r2SCAN+rVV10 with HSE06 band edges predicts that the Mg2Si(110)/zinc-blende BN(110) heterointerface has a valence band discontinuity ΔEv (positive if higher in Mg2Si) of 2.64 eV and a conduction band discontinuity ΔEc (positive if higher in Mg2Si) of -2.62 eV. Measurements on the interface of CdS with Sb2Se3 find a conduction band offset of 0.01 eV (Sb2Se3's edge is the higher, film, from valence band offset and separately derived band gaps, HAXPES Kraut method). r2SCAN+rVV10 with HSE06 band edges gives the Sb2Se3(100)/cubic CdS(110) heterointerface a valence band discontinuity ΔEv (positive if higher in Sb2Se3) of 0.595 eV and a conduction band discontinuity ΔEc (positive if higher in Sb2Se3) of -0.174 eV. r2SCAN+rVV10 with HSE06 band edges predicts that the rhombohedral Ga2O3(01-12)/AlP(110) heterointerface has a valence band discontinuity ΔEv (positive if higher in Ga2O3) of -2.88 eV and a conduction band discontinuity ΔEc (positive if higher in Ga2O3) of -0.509 eV. r2SCAN+rVV10 with HSE06 band edges gives the CaTiO3(001)/SrTiO3(110) heterointerface, coincidence cell 2 a valence band discontinuity ΔEv (positive if higher in CaTiO3) of -0.388 eV and a conduction band discontinuity ΔEc (positive if higher in CaTiO3) of 0.203 eV. r2SCAN+rVV10 with HSE06 band edges predicts that the RbSmS2(0001)/Ge2Sb2Te5(0001) heterointerface (remark: 4f levels left out) has a valence band discontinuity ΔEv (positive if higher in RbSmS2) of 0.197 eV and a conduction band discontinuity ΔEc (positive if higher in RbSmS2) of 2.95 eV. r2SCAN+rVV10 with HSE06 band edges predicts that Fm-3m NaCl(100) on Pnma SrHfO3(010) has a valence band discontinuity ΔEv (positive if higher in NaCl) of -0.366 eV and a conduction band discontinuity ΔEc (positive if higher in NaCl) of 0.578 eV. r2SCAN+rVV10 with HSE06 band edges predicts that the CaI2(0001)/InGaZnO4(11-20) heterointerface has a valence band discontinuity ΔEv (positive if higher in CaI2) of -0.172 eV and a conduction band discontinuity ΔEc (positive if higher in CaI2) of 1.12 eV. r2SCAN+rVV10 with HSE06 band edges gives the MgAl2O4(111)/AlGaN2(100) [wurtzite (11-20)] heterointerface a valence band discontinuity ΔEv (positive if higher in MgAl2O4) of -0.982 eV and a conduction band discontinuity ΔEc (positive if higher in MgAl2O4) of 1.90 eV. r2SCAN+rVV10 with HSE06 band edges gives the BaCl2(101)/SrCaGe(101) heterointerface, coincidence cell 3 a valence band discontinuity ΔEv (positive if higher in BaCl2) of -4.26 eV and a conduction band discontinuity ΔEc (positive if higher in BaCl2) of 1.13 eV. r2SCAN+rVV10 with HSE06 band edges gives the AgInSe2(110)/InP(110) heterointerface a valence band discontinuity ΔEv (positive if higher in AgInSe2) of -0.0279 eV and a conduction band discontinuity ΔEc (positive if higher in AgInSe2) of -0.527 eV. r2SCAN+rVV10 with HSE06 band edges predicts that the InF3(10-11)/CaPdF6(10-11) heterointerface, coincidence cell 3 has a valence band discontinuity ΔEv (positive if higher in InF3) of -1.70 eV and a conduction band discontinuity ΔEc (positive if higher in InF3) of 0.305 eV. r2SCAN+rVV10 with HSE06 band edges predicts that the triclinic HfZrO4(001) [baddeleyite (001)]/Sr2Sn(100) heterointerface has a valence band discontinuity ΔEv (positive if higher in HfZrO4) of -4.54 eV and a conduction band discontinuity ΔEc (positive if higher in HfZrO4) of 0.297 eV.